Within PBEsol, Mn3CuSn2S8 (R3m) is found to have an a of 6.773 Å and a unit-cell edge length c of 18.47 Å.
Within r²SCAN+D3(BJ), LiH4PCO3 (P2_1/c) (remark: doubtful: the cell isn't fully relaxed) is found to have a ΔHf of -1.36 eV atom⁻¹.